We ran r2SCAN+rVV10 on the (10-10) hexagonal Ni3Te surface (space group P63/mmc) and found that its work function is 4.5 eV. We ran HSE06 on monoclinic K3Cu3Mo2S7 (space group P21) and found that its calculated least direct gap is 0.25 eV. When the (0001) surface of Hf3Sb2N2 (space group R-3m) is calculated with r2SCAN, the surface energy is 0.1 J/m². We ran r2SCAN on vaterite-type YBO3 (space group C2/c) and found that its magnetic moment is 0.0 μB per atom. We ran r2SCAN on triclinic Li2Y14IrO14I19 (space group P-1) and found that its bulk modulus is 31 GPa. We ran HSE06 on Pr7O8Te2 (space group P-4m2) (remark: 4f levels left out) and found that its calculated band gap is 0.0 eV. When hexagonal CsYO2 (space group P63/mmc) is calculated with r2SCAN, the volume is 18 Å³ per atom. We ran r2SCAN on rhombohedral Hf21HgGe2C14Sb12 (space group R-3) and found that its formation energy is -0.8 eV per atom.